- m-HfO2, Li_i-Al_Hf, charge +1, spin 1/2, about C1 symmetry, nucleus: O with 3 Hf at 2.05 to 2.12 Å, 4.93 Å from the atom with the most spin: r2SCAN on HSE06 geometries (remark: in a test radical the isotropic part was over 25% off the all-electron value) isotropic ¹⁷O hyperfine coupling a -3.65 MHz, axial ¹⁷O hyperfine coupling b (A∥ = a + 2b) -3.03 MHz
- Si0.5Ge0.5(100), with OH on each dimer's Si and H on its Ge, on alternate sides of the row, O atom (bonded to 2 Si of the surface) of adsorbed atomic O, coverage 0.82 per nm²: r2SCAN ΔSCF on r2SCAN+rVV10 geometries (remark: one random arrangement of the alloy; a bond of the surface opens) core-level O 1s binding energy (from the vacuum level of the adsorbate-free surface, calibrated to one measured line) 535.61 eV
- clean Si-Co-Si trilayer-terminated CoSi2(111), intact adsorbed Ti(OMe)4, coverage 0.91 per nm²: r2SCAN on r2SCAN+rVV10 geometries work function with the adsorbate 3.15 eV
- reaction HI* + F* → HF* + I* on Ir(111) precovered with 13.6 F per nm², 1.03 nm² cell: RPBE//rev-vdW-DF2 (remark: an adsorbed state may be short-lived; the path may rise further; only an estimate, as no saddle converged) activation barrier from the separately adsorbed reactants 0.01 eV
- H_i point defect near the interface of a-Y2O3 on a-SiO2, 3.9 Å into the amorphous SiO2 from interface 1, bonded to 1 O at charge +1, bonded to 1 Si at charge -1: HSE06 (remark: one site in one model; a metastable level; this method missed its lab check) transition level above valence band of amorphous Y2O3 (+1/0) 3.83 eV, transition level below conduction band of amorphous Y2O3 (+1/0) 1.33 eV, transition level above valence band of amorphous SiO2 (+1/0) 5.25 eV, transition level below conduction band of amorphous SiO2 (+1/0) 2.22 eV
- fluorinated rutile GeO2(110), with 5.6 terminal F and 5.6 bridging F per nm², band of the symmetric Ge-F stretch of F bonded to two Ge (6 modes per cell), 1.1 nm² cell: r2SCAN+rVV10 (remark: not checked against measurements) infrared intensity (per cell, field normal to the surface) 74 km/mol
- protonolysis reaction BBrI2(g) + HI(g) → BI3(g) + HBr(g): transition-state theory with Eckart tunneling on PBE0-D3(BJ)//ωB97X-D3(BJ) (remark: the same calculation in ωB97M-V missed its lab check on rates) log10 of the rate constant in cm³ molecule⁻¹ s⁻¹ (100 °C, high-pressure limit) -23.4, log10 of the rate constant in cm³ molecule⁻¹ s⁻¹ (200 °C, high-pressure limit) -21.3, log10 of the rate constant in cm³ molecule⁻¹ s⁻¹ (300 °C, high-pressure limit) -20.0, log10 of the rate constant in cm³ molecule⁻¹ s⁻¹ (400 °C, high-pressure limit) -19.0
- Ga vacancy with 3 extra H atoms near the Al2O3/GaN(0001) interface, 3.4 Å into the GaN from interface 1, the Ga face, (0001), of GaN against Al2O3: HISS (remark: one site in one model; includes a wider rearrangement of the stack; not checked against measurements) binding energy (positive if bound) relative to 3 free H atoms (charge 0 before and after) 14.54 eV, binding energy (positive if bound) relative to 3 free H atoms (Fermi level at the CBM of GaN) 8.75 eV
- GaAs(110) surface without adsorbates, neutral Be atom on Ga's site, 1.35 nm² cell: r2SCAN+rVV10 (remark: this method missed its lab check) segregation energy from the sixth atomic layer to the top atomic layer (negative if favourable) 0.15 eV, segregation energy from the sixth atomic layer to the second atomic layer (negative if favourable) 0.13 eV, segregation energy from the sixth atomic layer to the third atomic layer (negative if favourable) 0.00 eV, segregation energy from the sixth atomic layer to the fourth atomic layer (negative if favourable) -0.01 eV
- tetragonal TiAl3 (I4/mmm), vacancy-mediated Rh diffusion, starting from Rh on Al's site and a vacancy of Al, whose lowest pair has Rh moved to Ti's site: r2SCAN (remark: this method missed its lab check) activation energy of diffusion at a fixed vacancy concentration 0.93 eV
- Al4Sb3As (P-43m), interstitial Co, an ordered alloy: DD-RSH-CAM (remark: a lower state may be missing; this method missed its lab check) highest stable charge 2 e, lowest stable charge 0.00 e
- diamond cubic Si (Fd-3m), Al on Si's site next to interstitial Ni, net spin 1 μB at charge 0 and 0 μB at charge -1: HSE06 (remark: such energies were too low in their lab check) vertical emission energy if radiative (electron capture at charge 0) 0.31 eV, vertical photoionization energy (electron release from charge -1) 0.55 eV, vertical emission energy if radiative (hole capture at charge -1) 0.59 eV, vertical photoionization energy (hole release from charge 0) 0.83 eV
- Sb2Te3, recoiling Te atom, tetradymite structure, bonded to 3 Sb, 140-atom cell at 0 K, at r2SCAN+rVV10's lattice, kicked along [0.93 -1 0.07 -0.01], 36° from pointing at a bonded neighbour, on a line that passes 1.8 Å from the Sb atom 2.4 Å ahead, one trajectory after a recoil of 8.29 eV: r2SCAN molecular dynamics distance of the struck atom from its site (at 81.26 fs) 2.05 Å, distance of the struck atom from its site (at 118.36 fs) 2.62 Å, distance of the struck atom from its site (at 177.77 fs) 3.22 Å, distance of the struck atom from its site (at 267.77 fs) 3.41 Å, distance of the struck atom from its site (at 395.27 fs) 4.09 Å, distance of the struck atom from its site (at 590.27 fs) 5.01 Å
- cubic ordered Ga0.75Al0.25P (P-43m), point defect Ir_Al, an ordered alloy, with the pure elements as reservoirs: HSE06 (remark: a lower state may be missing; a hybrid suits this metal reservoir poorly; not checked against measurements) formation energy with Fermi level at valence band top (charge +1) 1.54 eV, formation energy with Fermi level at valence band top (charge 0) 2.56 eV
- Ge(100)-(2×1), with one SH and one H on each dimer, and every SH on the same side of the row, band of the rock of CH3 bonded to Si (the highest in wavenumber of 3 such; 3 modes per cell) at the reacting site after the step S-H* + SiMe3(NMe2) → S-SiMe3* + HNMe2, 1.3 nm² cell: r2SCAN+rVV10 (remark: the product may have lower forms) harmonic wavenumber of the band's lowest mode 847 cm-1, harmonic wavenumber of the band's highest mode 857 cm-1
- amorphous In-Ga-Zn oxide (In:Ga:Zn = 4:2:3), Zn atom (bonded to 5 O; 3.86 Å from the defect) at an O vacancy holding one H (charge -1; as H on metal; the missing O was bonded to 1 In, 1 Ga and 2 Zn; nearest metals Ga at 1.7 Å, Zn at 1.9 Å, Zn at 1.9 Å, In at 2.6 Å and Ga at 3.2 Å): r2SCAN (remark: not checked against measurements; a learned potential made the glass; metals trap two of the electrons, and in HSE06 such forms are almost never as stable as charge +1; without the cell's charged background, about 0.2 eV higher per unit of positive charge; with the core hole its sign may differ) initial-state Zn 1s binding-energy shift (relative to its element's mean in the defect-free film) 0.26 eV, initial-state Zn 1s binding-energy shift (relative to the same atom without the defect) 0.16 eV
- β-Si3N4(0001) surface with 6.0 NH2 and 6.0 NH groups per nm², Zr atom (in a molecule with no bond to the surface; bonded to 4 N) of intact adsorbed Zr(NMe2)4, coverage 0.67 per nm²: PBEsol ΔSCF on r2SCAN+rVV10 geometries (remark: its lab check passed, but had no case like this; its calibration, in a metal, may not carry over; less sure for a transition metal in a compound) core-level Zr 3d5/2 binding energy (from the vacuum level of the adsorbate-free surface, calibrated to one measured line) 184.31 eV
- orthorhombic RhSi (Pnma), diffusion of interstitial Re, axes b < a < c: RPBE on r2SCAN geometries (remark: not checked against measurements) migration barrier (along [010]) 1.34 eV, migration barrier (within the (001) plane) 2.20 eV, migration barrier (in all three dimensions) 2.35 eV, solution energy at the highest saddle (against bulk Re) 5.11 eV, energy of the true interstitial above the lowest form, where it takes a host atom's site 0.35 eV, migration barrier as a true interstitial, never resting on a host atom's site 0.99 eV
- amorphous In-Ga mixed oxide with a molar In-to-Ga ratio of 3:1, O atom (neighbours Ga at 1.86 Å (which has 5 O), Ga at 1.87 Å (5 O), In at 2.18 Å (5 O); 3.97 Å from the defect) at interstitial H (charge -1; as H on metal; nearest metals In at 1.8 Å, In at 1.9 Å, Ga at 2.8 Å, In at 3.1 Å and In at 3.4 Å): r2SCAN (remark: not checked against measurements; a learned potential made the glass; usually not the lowest form at this charge; without the cell's charged background, about 0.2 eV higher per unit of positive charge; with the core hole its sign may differ) initial-state O 1s binding-energy shift (relative to its element's mean in the defect-free film) -0.02 eV, initial-state O 1s binding-energy shift (relative to the same atom without the defect) -0.57 eV
- glassy HfAl2O5, reaction Hf-O + HCl → Hf-Cl + H-O of one molecule with one Hf-O bond, at one 2.3 Å bond picked for a low transition state, with the attacked Hf bonded to 7 O, and the leaving O to 2 Al and 1 Hf at angles of 99° and 128° to the bond: r2SCAN+rVV10 (remark: a learned potential made the glass; other bonds change too; the molecule falls apart with no barrier; the attacked bond doesn't fully break; includes a lasting rearrangement of the glass) zero-point correction to the reaction energy (from the free gas and the empty glass) 0.16 eV
- alpha-As2Se3, point defect Cu_As, on the 4e site with 3 Se neighbours at a mean 2.43 Å: HSE06 (remark: this method missed its lab check on levels) classical barrier to nonradiative capture (electron capture at charge -1) 0.14 eV
- interstitial H near the HfO2/GaAs(001) interface, the GaAs being Ga-terminated, 0.1 Å into the amorphous HfO2 from interface 2, the lower cation-terminated (001) face of GaAs against HfO2, bonded to 1 O at charge +1, bonded to 1 Ga + 1 Hf at charge -1: HSE06 (remark: one site in one model) net spin moment (charge state -1) 0.00 μB, length of the H atom's shortest bond, to Ga (charge state -1) 1.618 Å, intrinsic atomic orbital (IAO) charge of the H atom (charge state -1) -0.17 e
- a shorted capacitor of wurtzite Al0.67Sc0.33N (0001) between Ti-ended TiN(111) electrodes, 8 cation planes thick, ordered alloy with zigzag chains of the rarer cation, rock-salt TiN strained to fit the film, single domain, with 1/3 O added for each outermost cation at its top interface, at the bottom electrode: LDA on r2SCAN+rVV10 geometries (remark: the same calculation in r2SCAN+rVV10 missed its lab check; the electrode is strained by up to 5.6%; an interface reacted; sensitive to spin; carriers spilled into the film in r2SCAN+rVV10, so barriers and fields reflect a pinned band edge, not the interface; includes any change in the interface's bonding) change in the electron barrier on polarization switching (pointing away from the electrode minus toward it) -1.04 eV
- amorphous multicomponent oxide with In, Ga and Zn cations in a mole ratio of 3:2:1, O atom (of a hydroxyl; neighbours Ga at 2.02 Å (which has 5 O), In at 2.17 Å (6 O), In at 2.21 Å (6 O); H at 0.994 Å; 0.99 Å from the defect) at interstitial H (charge +1; as a hydroxyl; nearest metals Ga at 2.4 Å, Ga at 2.6 Å, Ga at 2.6 Å, In at 2.6 Å and In at 2.9 Å), 1 eV broadening, energy scale calibrated to ZnO's measured peak: LAK with a full core hole on r2SCAN geometries (remark: not checked against measurements; a learned potential made the glass) peak cross-section of the O K-edge absorption (1st of 4 peaks) 0.97 Mb, peak cross-section of the O K-edge absorption (2nd of 4 peaks) 0.93 Mb, peak cross-section of the O K-edge absorption (3rd of 4 peaks) 0.95 Mb, peak cross-section of the O K-edge absorption (4th of 4 peaks) 0.76 Mb
- adsorbate-free Cu(111), surface Cu atom (bonded to H and 9 Cu, and to N of the adsorbate; 0.2 Å above the adsorbate-free surface's top heavy atom) beside the adsorbed product of the step NH2* → NH* + H* (earlier: NH2 is adsorbed alone), coverage 1.14 per nm²: RPBE ΔSCF on r2SCAN+rVV10 geometries (remark: the product may have lower forms) core-level Cu 2p3/2 binding energy (from the Fermi level, calibrated to one measured line) 932.67 eV, core-level Cu 2p3/2 binding-energy shift (relative to the substrate's own line) -0.14 eV
- amorphous multicomponent oxide with In, Ga and Zn cations in a mole ratio of 1:1:2, O atom (neighbours Ga at 1.83 Å (which has 4 O), Zn at 1.89 Å (3 O), In at 2.11 Å (5 O); 3.67 Å from the defect) at an O vacancy (charge +2; the missing O was bonded to 1 In and 2 Zn; nearest metals Zn at 2.0 Å, Zn at 2.4 Å, In at 2.7 Å, Ga at 3.1 Å and Ga at 3.5 Å): LAK with a full core hole on r2SCAN geometries (remark: such values missed their lab check; a learned potential made the glass) shift of the onset of the O K-edge absorption (relative to the same atom without the defect) -0.26 eV, shift of the centroid of the O K-edge absorption (relative to the same atom without the defect) 0.52 eV
- lanthanum- and titanium-doped Pca2_1 Hf0.5Zr0.5O2 with the two dopants on 12.5% and 6.25% of the cation sites respectively and 3.12% of the O sites vacant for charge compensation, stress-free, one quasi-random Hf13Zr13La4Ti2O62 cell, single domain, axis 1 the long one and 3 along the polarization as counted from fluorite: PBEsol (remark: not checked against measurements) piezoelectric constant e31 0.55 C/m², piezoelectric constant e32 -0.37 C/m², piezoelectric constant e15 0.23 C/m², piezoelectric constant e24 0.81 C/m²
- Si2Cl6 on fluorinated anatase-phase TiO2(101) with terminal and bridging F densities of 5.2 and 5.2 nm⁻², coverage 0.86 per nm², intact: r2SCAN+rVV10 deformation energy of the surface 0.01 eV, deformation energy of the adsorbate 0.08 eV, interaction energy of the deformed adsorbate and surface -0.58 eV, nonlocal dispersion term of the adsorption energy -0.43 eV
- amorphous In-Ga mixed oxide with a molar In-to-Ga ratio of 1:2, O atom (bonded to 3 In at 2.03 to 2.20 Å), defect-free, quenched sample 7: r2SCAN (remark: such values missed their lab check; a learned potential made the glass) quadrupole coupling C_Q of ¹⁷O 5.62 MHz, field-gradient asymmetry η 0.59
- protonolysis reaction Ta(OH)2Cl3(g) + H2O(g) → Ta(OH)3Cl2(g) + HCl(g): ωB97X-D3(BJ) reaction entropy at 298 K and 1 bar -5.3 J/(mol K), zero-point contribution to the reaction enthalpy -6.6 kJ/mol
- cubic MgO (Fm-3m), Ti_Mg-Li_Mg, charge 0, spin 1/2, about Cs symmetry, nucleus: Mg with 6 O at 2.07 to 2.13 Å, 2.96 Å from the atom with the most spin, mean of 2 alike: PBEsol on HSE06 geometries quadrupole coupling eQVzz/h of ²⁵Mg -1.18 MHz, net spin on the atom (in its Voronoi cell) 0.005 electrons
- adsorbed CH3Cl on the Al-terminated ZrAl3(110) slab in the D0₂₃ structure: detailed balance with unit sticking on r2SCAN+rVV10//rev-vdW-DF2 (remark: the same calculation in rev-vdW-DF2 missed its lab check on binding energies) log10 of the desorption rate constant in s⁻¹ (200 °C) 10.9, log10 of the desorption rate constant in s⁻¹ (300 °C) 11.4, log10 of the desorption rate constant in s⁻¹ (400 °C) 11.8